When a neutral Rh-on-Al antisite (Rh(Al)) (site 8 of 8) in triclinic IrRh₂Al₈ [P1] (cell size N_atoms = 33) is calculated with r²SCAN, the mean radial displacement of the defect's first coordination shell (positive outward) is -0.081 Å and the maximum atomic displacement in the host lattice is 0.512 Å. When the (110) surface of ScHfIrPd [F-43m] (11.5 Å film) is calculated with HISS+SOC, the E_vac − EF is 3.9 eV. We ran r²SCAN on an Ag atom occupying a Zn lattice site (Ag(Zn)) in LN-type ZnTiO₃ (x_Ag = 7.14%) and found that its unit cell dimension a is 5.100 Å, its c-axis lattice parameter is 13.77 Å, its average distance from the impurity site to the 6 nearest atoms is 2.262 Å and its relative change in volume per atom is 0.850 %. When a neutral vacancy on the La sublattice (V(La)) in tetragonal LaNiSiN [P4/nmm] (32 atoms per supercell, pure elements as reference) is calculated with PET-OMat-S (machine-learned potential), the formation enthalpy is 4.3 eV.